Simulation summary

| compound | system | theory | remark | result |
|---|---|---|---|---|
| β-Si3N4(0001) with NH2 at 6.0 × 10¹⁴ cm⁻² and NH at 6.0 × 10¹⁴ cm⁻² | reaction Al-N-H* + TaCl5 → Al-N-TaCl4* + HCl (next cycle's ligand exchange; following N-H* + AlMe3 → N-AlMe2* + CH4 and then N-AlMe2* + NH3 → N-AlMe(NH2)* + CH4 and then N-AlMe(NH2)* + NH3 → N-Al(NH2)2* + CH4; the grafted Al is bonded to one N and two NH2 of the surface), 1.50 nm² cell | r2SCAN+rVV10 | - | highest occupied level of the slab relative to the vacuum level before the reaction -4.44 eV; vacuum-aligned lowest empty level of the slab before the surface reaction -0.80 eV; energy of the slab's highest occupied state with respect to vacuum after reaction and desorption of any gaseous byproduct -5.74 eV; slab LUMO energy relative to vacuum after the reaction step (any gaseous product removed) -3.68 eV |
| amorphous SiO2 with 4.1 OH per nm² | reaction O-H* + O-InCl2* → (O)2InCl* + HCl (later ligand exchange; following O-H* + InCl3 → O-InCl2* + HCl; the grafted In is bonded to one O and one OH of the surface), 1.45 nm² cell | r2SCAN+rVV10 | may be largely strain; one patch of a glass that a learned potential made | energy of the slab's highest occupied state with respect to vacuum after reaction and desorption of any gaseous byproduct -8.18 eV; slab LUMO energy relative to vacuum after the reaction step (any gaseous product removed) -3.41 eV; reaction-induced change in the cell's outward surface dipole, with any gaseous byproduct removed, relative to the surface before the step -0.01 e Å |
| H/Ge(111) at a coverage of one H on every top-layer Ge atom | etch step (*Ge)SiI3 + H2O(g) → *GeH + SiI3(OH)(g) (H2O breaking the last Si-Ge back bond), 1.25 nm² cell | r2SCAN+rVV10 | its k-points omit Γ, so the gap may be too wide | highest occupied level of the slab relative to the vacuum level before reaction -4.91 eV; LUMO level of the slab before the etch step (E_vac = 0) -3.42 eV; slab HOMO energy vs. vacuum after reaction, with any gas-phase product removed -4.69 eV |